Simulation summary

ZnHfF6 (R-3) was studied in r2SCAN+rVV10, where its V/N equals 13.3 Å³/atom.

Within vdW-DF3-opt2, AsCsO3 (No. 148) is found to have a V/N of 18.7 Å³/atom.